Calculated properties

Compound, System, Theory, Remark, Solution energy of phosphorus with respect to gaseous PH3 less 3/2 H2 (exothermic negative) [eV], ΔE vs. P(ads) [eV]
interstitial P in the subsurface of Ni/Si-terminated NiSi(111), "axes b < a < c, 1.3 P atoms/nm², most stable site up to 2.15 Å deep", RPBE on rescaled rev-vdW-DF2 geometries, "the same calculation in rev-vdW-DF2 missed its lab check on pure metals; metastable, as a structure with a displaced host atom lies over 1 eV lower", 2.37, 3.26